First-principles data

1. CeAsS (P4/nmm): PBE net spin moment 0.23 Bohr magnetons per atom